PBE0-D3(BJ)//ωB97X-D3(BJ) predicts that the gas-phase silylation MoCp2Cl2 + SiH4 → Mo(SiH3)Cp2Cl + HCl (remark: not checked against measurements) has a ΔH of reaction at 298 K of 3.1 kJ mol⁻¹. B3LYP-D4/C-PCM predicts that the intermediate in the aqueous cleavage of the Si-O bond of Si(OH)3-OC2H5 (a cluster model of deposited SiO2) by OH⁻ (3 further explicit waters, etchant at 1 mol/L, associative path; at this point: adduct) has an internuclear distance of the scissile Si–O bond to the leaving group of 1.770 Å. LC-ωPBE-D3(BJ)/SMD//B3LYP-D4 gives the aqueous reaction of H3PO4 with Si(OH)3–NHSiH3 (a molecular model of silicon nitride) to cleave the Si–N linkage (4 extra explicit H2O, [etchant] = 1 M, associative pathway) (remark: this method missed its lab check; ωB97M-V's Si-N barriers are far below those from measured etch rates) an effective activation Gibbs energy at 25 °C (maximum rise above the lowest preceding minimum, reactants included) of 40.2 kJ mol⁻¹ and a log10 k (Eyring, per bond, k in s⁻¹, 25 °C, 1 M etchant) of 5.7. r²SCAN ΔSCF on r²SCAN+rVV10 geometries gives a Ru atom (bonded to 4 O) of intact adsorbed RuO4 on uncovered (111) face of palladium (surface coverage 0.95 nm⁻²) (remark: not checked against measurements; less sure for a transition metal in a compound) a Ru 3d5/2 BE shift from Ru with 4 bonded O neighbors in RuO4 vapor (WF of the adsorbate-free surface added) of -7.37 eV, an initial-state Ru 3d5/2 binding energy shift (vs. Ru bound to 4 O in gaseous RuO4, work function of the adsorbate-free surface added) of -2.88 eV and a final-state (FS) term of the Ru 3d5/2 CLS (ref. Ru bound to 4 O in RuO4 gas, adsorbate-free surface WF added) of -4.49 eV. r²SCAN+rVV10 predicts that the reaction O-CrO2Cl* + H2O → O-CrO2(OH)* + HCl (co-reactant's ligand exchange; following O-H* + CrO2Cl2 → O-CrO2Cl* + HCl; the grafted Cr is bonded to one O of the surface) on α-cristobalite SiO2(101) with 4.9 single silanols per nm² (1.63 nm² cell) (remark: not checked against measurements) has a ΔE_ads before reaction (negative if bound) of -0.67 eV, an energy change on going from the separated reactants to the separated products of 0.22 eV, a reaction energy for the lowest-energy site found, between separated reactants and separated products of 0.09 eV, a pre-desorption reaction energy, from separated reactants to adsorbed products of -0.16 eV and a desorption energy of the gas-phase product of 0.38 eV. DD-PBE0 on HSE06 geometries predicts that a complex of Zn at the Al position and a H interstitial defect (Zn_Al–H_i) in α-Al2O3 (R-3c) (charge +1, spin 1/2, about C1 symmetry, nucleus: Al with 6 O at 1.83 to 2.11 Å, 1.98 Å from the atom with the most spin) (remark: the isotropic part lacks core polarization) has a ²⁷Al Fermi contact coupling A_iso of -12.8 MHz and an axial part b of the aluminum-27 hyperfine interaction (A∥ = A_iso + 2b) of 0.95 MHz. DD-r²SCAN gives Rh at the Hf position (Rh_Hf) in ordered Hf0.5Zr0.5O2 (Pc) (total spin moment of 1 μB in the -2 charge state and 0 μB in the -3 charge state, with a metastable structure in the -2 charge state) (remark: such barriers missed their lab check, and real ones can be far lower) a classical electron trapping barrier from configuration-coordinate potential energy curves, defect charge -2 before capture of 0.23 eV and an activation barrier for capture of an electron at charge -2, Marcus model of 0.21 eV. RPBE molecular dynamics gives one impact of a neutral 50 eV Ar atom on structurally reorganized variant of NH2- and NH-bearing amorphous Si3N4 (at 55° polar incidence onto a 0 K slab, trajectory passing 1.34 Å from H 2.4 Å below the top and 1.36 Å from N 3.0 Å below the top) (remark: not checked against measurements; one trajectory, not a mean; a learned potential made the glass) a kinetic energy of the scattered Ar of 13.54 eV and a scattered Ar energy normalized to its incident energy of 27.1 %. DD-PBE0 on HSE06 geometries gives a complex of C at the O position and Si at the Hf position (C_O–Si_Hf) in HfO2 (Pca2_1) (charge -1, spin 1/2, on the O site with 4 Hf at a mean 2.18 Å, about C1 symmetry, nucleus: Hf with 6 O at 2.04 to 2.35 Å and 1 C at 2.33 Å, 2.33 Å from the atom with the most spin) (remark: this charge is never the stable one; the electron may be partly the host's own; the isotropic part lacks core polarization) a ¹⁷⁷Hf Fermi contact hyperfine interaction of 74.7 MHz and a dipolar ¹⁷⁷Hf hyperfine coupling constant T (A∥ = a_iso + 2T) of 10.2 MHz. transition-state theory on RPBE with PBEsol's prefactor gives a single Ru adatom at an A step (with a square microfacet), with W in every third site of its edge, of Ru(0001) (remark: the same calculation in r2SCAN+rVV10 missed its lab check on barriers; the added element's arrangement is assumed) a hopping rate per path along the step edge, at its foot, at 25 °C of 5.9e-09 s⁻¹, a hopping rate per path along the step edge, at its foot, at 100 °C of 9.7e-05 s⁻¹, a hopping rate per path along the step edge, at its foot, at 250 °C of 6.2 s⁻¹ and a hopping rate per path along the step edge, at its foot, at 400 °C of 2900 s⁻¹. r²SCAN on r²SCAN+rVV10 geometries predicts that a Cl atom (bonded to 3 Ir of the surface) of the adsorbed product of the step TiCl4 → TiCl3* + Cl* on uncovered (111) face of iridium (surface coverage 0.98 nm⁻²) (remark: the product may have lower forms) has a ground-state Bader charge of Cl of -0.35 e, a Bader charge of Cl with the core hole (hole charge included) of 0.02 e and an increase in the adsorbate's Bader electron population with the core hole (an overestimate of the charge transfer) of 0.68. r²SCAN predicts that the 15 O atoms (those within 4 Å of the defect) at an O vacancy holding one H (charge -1; as H on metal; the missing O was bonded to 4 In; nearest metals In at 2.0 Å, In at 2.2 Å, In at 2.4 Å, In at 2.6 Å and Ga at 3.4 Å) in amorphous indium-gallium oxide (2:1 In:Ga) (remark: not checked against measurements; a learned potential made the glass; it may ionize in a larger cell; metals trap two of the electrons, and in HSE06 such forms are almost never as stable as charge +1; includes a lasting rearrangement of the glass; without the cell's charged background, about 0.2 eV higher per unit of positive charge) has an initial-state ⟨EB(defect) − EB(no defect)⟩ for the O 1s level of the same atoms of 0.23 eV.